DFT results

An O atom (bonded to 3 In at 2.06 to 2.09 Å) in amorphous InGaZnO4 quenched at 3 K/ps (pristine, quenched model 2) was studied in HSE06 on r2SCAN geometries (remark: such values missed their lab check; a learned potential made the glass), where its ¹⁷O quadrupolar coupling constant C_Q equals 4.78 MHz.

An O atom (bonded to 3 In and 1 Zn; 2.76 Å from the defect) at interstitial H (charge -1; as H on metal; nearest metals In at 1.8 Å, Ga at 2.6 Å, Zn at 2.7 Å, Zn at 2.7 Å and In at 2.7 Å) in amorphous In-Ga-Zn oxide (In:Ga:Zn = 2:1:1) was studied in r2SCAN (remark: such values missed their lab check; a learned potential made the glass; usually not the lowest form at this charge; includes a lasting rearrangement of the glass), where its ¹⁷O quadrupolar coupling constant C_Q equals -2.48 MHz and its EFG tensor asymmetry equals 0.23.

Within HSE06 on r2SCAN geometries, an O atom (bonded to 2 Ga and 1 Zn at 1.86 to 2.04 Å) in amorphous indium gallium zinc oxide with an atomic ratio of In:Ga:Zn = 1:3:2 (pristine, quenched model 4) (remark: such values missed their lab check; a learned potential made the glass) is found to have a ¹⁷O quadrupolar coupling constant C_Q of -6.34 MHz.

An O atom (bonded to 1 Ga and 3 Zn; 3.81 Å from the defect) at an O vacancy holding one H (charge +1; as H on metal; the missing O was bonded to 1 In and 2 Zn; nearest metals Zn at 1.8 Å, In at 2.0 Å, Zn at 2.8 Å, Zn at 2.9 Å and Zn at 3.0 Å) in amorphous indium gallium zinc oxide with an atomic ratio of In:Ga:Zn = 1:1:2 was studied in HSE06 on r2SCAN geometries (remark: such values missed their lab check; a learned potential made the glass), where its ¹⁷O quadrupolar coupling constant C_Q equals 1.20 MHz.

An O atom (bonded to 2 In and 1 Ga; 2.94 Å from the defect) at interstitial H (charge -1; as a hydroxyl; nearest metals In at 2.4 Å, In at 2.5 Å, In at 2.9 Å, Ga at 2.9 Å and Ga at 3.3 Å) in amorphous indium gallium zinc oxide with an atomic ratio of In:Ga:Zn = 3:1:1 was studied in HSE06 on r2SCAN geometries (remark: such values missed their lab check; a learned potential made the glass; metals trap two of the electrons, and in HSE06 such forms are almost never as stable as charge +1), where its ¹⁷O quadrupolar coupling constant C_Q equals 5.59 MHz.

An O atom (bonded to 2 Ga and 1 Zn at 1.86 to 2.02 Å) in amorphous indium gallium zinc oxide with an atomic ratio of In:Ga:Zn = 2:2:1 (pristine, quenched model 5) was studied in HSE06 on r2SCAN geometries (remark: such values missed their lab check; a learned potential made the glass), where its ¹⁷O quadrupolar coupling constant C_Q equals 3.68 MHz.